First-principles data

β-Si3N4(0001) with NH2 at 6.0 × 10¹⁴ cm⁻² and NH at 6.0 × 10¹⁴ cm⁻², reaction N-H* + Al(iBu)3 → N-Al(iBu)2* + isobutane (first ligand exchange), 1.50 nm² cell / r²SCAN+rVV10 / pre-reaction HOMO level of the slab relative to E_vac: -4.24 eV / slab ε_LUMO referenced to the vacuum level (before reaction): -0.54 eV / surface-normal dipole of the simulation cell at the TS minus that of the surface before reaction (positive outwards): -0.35 e Å
(101)-oriented alpha-cristobalite SiO2 with a silanol number of 4.9 OH/nm2 (all single silanols), reaction O-BCl(OH)* + H2O → O-B(OH)2* + HCl (co-reactant's ligand exchange; following O-H* + BCl3 → O-BCl2* + HCl and then O-BCl2* + H2O → O-BCl(OH)* + HCl; the grafted B is bonded to one O of the surface), 1.63 nm² cell / r²SCAN+rVV10 / highest occupied level of the slab relative to the vacuum level after the reaction and removal of any gaseous product: -8.09 eV / vacuum-referenced LUMO level of the slab after the step and desorption of any gaseous product: -1.40 eV / Δμ_⊥ per cell after the step vs. the surface before it (positive outward, any gas product removed): 0.25 e Å
Ge(110):H (1 H per top Ge), etch step (*Ge)(*GeH)2Ge(NH2) + HF(g) → (*Ge)(*GeH)GeF(NH2) + *GeH2 (HF breaking the Ge-Ge chain bond), 1.36 nm² cell / r²SCAN+rVV10 (remark: its k-points omit Γ, so the gap may be too wide) / E_HOMO (slab, before reaction, vs. vacuum): -5.06 eV / position of the slab's lowest empty level prior to reaction, with the vacuum level set to zero: -2.93 eV
clean Si(111)-2×2 with adatoms, reaction SiF4(g) → SiF3* + F* (dissociative adsorption; SiF3 goes to the Si rest atom and F to the Si adatom) at an adatom and the nearest rest atom (bare Si and bare Si), 1.54 nm² cell / r²SCAN+rVV10 (remark: its k-points omit Γ, so the gap may be too wide) / pre-reaction HOMO level of the slab relative to E_vac: -5.12 eV / slab ε_LUMO referenced to the vacuum level (before reaction): -4.34 eV